Simulation summary

## monoclinic La$_2$MgScNi$_4$Ga$_4$ [C2/m]
DFT-PBEsol results
average nearest-neighbor distance around Sc (CN = 12): 2.771 angstrom
average nearest-neighbor distance around Mg (CN = 12): 2.773 angstrom

## monoclinic ZrSc$_2$Fe$_3$Pt$_6$ [C2/m]
DFT-r2SCAN results
average nearest-neighbor distance around Sc (CN = 12): 2.794 angstrom
average nearest-neighbor distance around Zr (CN = 12): 2.798 angstrom

## ZrSc [Pmma], 1 + 1 superlattice
DFT-r2SCAN results
average nearest-neighbor distance around Sc (CN = 12): 3.230 angstrom

## orthorhombic MgScB$_4$ [Pmma], 2 + 2 superlattice
DFT-r2SCAN results
average nearest-neighbor distance around Sc (CN = 12): 2.514 angstrom